compound & symmetry & functional & result \\
\hline
hexagonal Sr$_3$AgAl$_3$Ge$_2$ & P$\bar{6}$2m & DFT-r2SCAN & avg. Bader vol. (Sr) 18.9 Å3; avg. Bader vol. (Ag) 29.1 Å3; avg. Bader vol. (Al) 20.3 Å3; avg. Bader vol. (Ge) 33.7 Å3 \\
Na2Ca3Br8 & C2/m & r2SCAN+rVV10 & avg. Bader vol. (Na) 10.0 Å3; avg. Bader vol. (Ca) 13.6 Å3; avg. Bader vol. (Br) 42.7 Å3 \\
orthorhombic V$_5$W$_5$Si$_6$ & Amm2 & DFT-r2SCAN & avg. Bader vol. (V) 9.6 Å3; avg. Bader vol. (W) 16.0 Å3; avg. Bader vol. (Si) 14.5 Å3 \\
tetragonal La$_2$PdAl & P4/mmm & DFT-r2SCAN & avg. Bader vol. (La) 23.9 Å3; avg. Bader vol. (Pd) 27.3 Å3; avg. Bader vol. (Al) 29.8 Å3 \\
trigonal Ca$_6$N$_3$I$_2$Cl & P$\bar{3}$m1 & DFT-r2SCAN & avg. Bader vol. (Ca) 13.6 Å3; avg. Bader vol. (N) 22.5 Å3; avg. Bader vol. (I) 39.5 Å3; avg. Bader vol. (Cl) 29.9 Å3 \\
A15 Nb$_3$Si & - & DFT-r2SCAN & avg. Bader vol. (Nb) 15.9 Å3; avg. Bader vol. (Si) 18.6 Å3 \\
monoclinic BaMnBr$_6$ & C2/c & r2SCAN+U+rVV10 & avg. Bader vol. (Ba) 26.3 Å3; avg. Bader vol. (Mn) 9.8 Å3; avg. Bader vol. (Br) 34.7 Å3 \\
tetragonal SrLa$_5$Te$_8$ & I$\bar{4}$ & r2SCAN+rVV10 & avg. Bader vol. (Sr) 19.6 Å3; avg. Bader vol. (La) 23.4 Å3; avg. Bader vol. (Te) 40.0 Å3 \\
hexagonal Y$_{10}$PdCd$_3$ & P6$_3$/mmc & DFT-r2SCAN & avg. Bader vol. (Y) 23.9 Å3; avg. Bader vol. (Pd) 37.8 Å3; avg. Bader vol. (Cd) 39.6 Å3 \\
cubic Ni$_3$AuC & Pm$\bar{3}$m & DFT-r2SCAN & avg. Bader vol. (Ni) 9.7 Å3; avg. Bader vol. (Au) 18.2 Å3; avg. Bader vol. (C) 8.1 Å3 \\
rhombohedral CuNbF$_6$ & R$\bar{3}$ & DFT-r2SCAN & avg. Bader vol. (Cu) 11.0 Å3; avg. Bader vol. (Nb) 8.9 Å3; avg. Bader vol. (F) 14.9 Å3 \\
TmNi2B2C & I4/mmm & DFT-r2SCAN & avg. Bader vol. (Tm) 13.1 Å3; avg. Bader vol. (Ni) 11.7 Å3; avg. Bader vol. (B) 6.4 Å3; avg. Bader vol. (C) 13.7 Å3 \\
monoclinic CaNi$_2$Sn$_3$ & C2/m & DFT-r2SCAN & avg. Bader vol. (Ca) 14.6 Å3; avg. Bader vol. (Ni) 17.2 Å3; avg. Bader vol. (Sn) 24.4 Å3 \\
Nb2Ni2In & P4/mbm & DFT-r2SCAN & avg. Bader vol. (Nb) 14.6 Å3; avg. Bader vol. (Ni) 14.6 Å3; avg. Bader vol. (In) 18.8 Å3 \\
orthorhombic Sr$_2$As$_3$ & Pnna & r2SCAN+rVV10 & avg. Bader vol. (Sr) 19.4 Å3; avg. Bader vol. (As) 31.6 Å3 \\
orthorhombic Sc$_6$Cu$_2$Zn & Immm & DFT-r2SCAN & avg. Bader vol. (Sc) 15.9 Å3; avg. Bader vol. (Cu) 26.1 Å3; avg. Bader vol. (Zn) 34.6 Å3 \\
hexagonal Y$_2$Zn$_6$Sn$_3$ & P$\bar{6}$2m & DFT-r2SCAN & avg. Bader vol. (Y) 17.8 Å3; avg. Bader vol. (Zn) 17.1 Å3; avg. Bader vol. (Sn) 28.9 Å3 \\
Fr2V3O8 & P4bm & r2SCAN+U & avg. Bader vol. (Fr) 40.7 Å3; avg. Bader vol. (V) 8.0 Å3; avg. Bader vol. (O) 17.9 Å3 \\
cubic TiNbCrIr & F$\bar{4}$3m & DFT-r2SCAN & avg. Bader vol. (Ti) 9.4 Å3; avg. Bader vol. (Nb) 13.5 Å3; avg. Bader vol. (Cr) 13.4 Å3; avg. Bader vol. (Ir) 23.1 Å3 \\
hexagonal MgCu$_3$ & P6$_3$/mmc & DFT-r2SCAN & avg. Bader vol. (Mg) 5.3 Å3; avg. Bader vol. (Cu) 15.6 Å3 \\
rhombohedral Mg$_2$Rh$_3$Sn$_2$ & R3m & DFT-r2SCAN & avg. Bader vol. (Mg) 5.7 Å3; avg. Bader vol. (Rh) 22.4 Å3; avg. Bader vol. (Sn) 21.6 Å3 \\
tetragonal Sc$_3$Ru$_2$Cd & P4/mmm & DFT-r2SCAN & avg. Bader vol. (Sc) 11.0 Å3; avg. Bader vol. (Ru) 24.5 Å3; avg. Bader vol. (Cd) 27.3 Å3 \\
Ti & R-3m & DFT-r2SCAN & avg. Bader vol. (Ti) 17.2 Å3 \\
orthorhombic IrAgB & Fdd2 & DFT-r2SCAN & avg. Bader vol. (Ir) 17.0 Å3; avg. Bader vol. (Ag) 15.6 Å3; avg. Bader vol. (B) 6.9 Å3 \\
4H-BaRhO3 & P63/mmc & DFT-r2SCAN & avg. Bader vol. (Ba) 22.2 Å3; avg. Bader vol. (Rh) 10.5 Å3; avg. Bader vol. (O) 12.1 Å3 \\
hexagonal Ti$_2$Cr$_3$Si & P6$_3$/mmc & DFT-r2SCAN & avg. Bader vol. (Ti) 10.4 Å3; avg. Bader vol. (Cr) 13.7 Å3; avg. Bader vol. (Si) 17.2 Å3 \\
monoclinic C$_5$H$_5$ClN$_2$ & P2$_1$/c & r2SCAN+rVV10 & avg. Bader vol. (C) 9.9 Å3; avg. Bader vol. (H) 5.2 Å3; avg. Bader vol. (N) 16.6 Å3; avg. Bader vol. (Cl) 28.4 Å3 \\
triclinic C$_9$H$_{17}$NO$_2$ & P$\bar{1}$ & r2SCAN+rVV10 & avg. Bader vol. (C) 7.5 Å3; avg. Bader vol. (H) 6.0 Å3; avg. Bader vol. (O) 16.2 Å3; avg. Bader vol. (N) 16.2 Å3 \\
orthorhombic Ba$_3$Pd$_2$Ga$_2$ & Immm & DFT-r2SCAN & avg. Bader vol. (Ba) 30.5 Å3; avg. Bader vol. (Pd) 33.9 Å3; avg. Bader vol. (Ga) 25.4 Å3 \\
SrCa6La & C2/m & DFT-r2SCAN & avg. Bader vol. (Sr) 34.2 Å3; avg. Bader vol. (Ca) 37.1 Å3; avg. Bader vol. (La) 100.0 Å3 \\
monoclinic Y$_4$PdPS$_2$ & P2/m & DFT-r2SCAN & avg. Bader vol. (Y) 15.4 Å3; avg. Bader vol. (Pd) 31.4 Å3; avg. Bader vol. (P) 30.4 Å3; avg. Bader vol. (S) 27.9 Å3 \\
monoclinic CsSb$_2$O$_4$(PO$_4$) & C2/m & DFT-r2SCAN & avg. Bader vol. (Cs) 36.6 Å3; avg. Bader vol. (Sb) 8.8 Å3; avg. Bader vol. (P) 2.7 Å3; avg. Bader vol. (O) 15.7 Å3 \\